Within r2SCAN's bands with HSE06's correction to the gap (with spin-orbit coupling), BaCaSn (space group Pnma, #62) (temperature: 600, carriers: holes, doping: 19) is found to have a calculated band gap with SOC of 0.59 eV.
A (0001)-oriented surface of Zr5CuSb3 (space group P63/mcm, #193) was studied in r²SCAN, where its electron work function equals 3.3 eV.
Ho2CdH2 (space group I4/mmm) was studied in r²SCAN, where its formation energy equals -0.7 eV per atom.
PbUO4 (space group Pbcm, #57) was studied in r²SCAN, where its total magnetic moment per atom equals 0.0 μB/atom.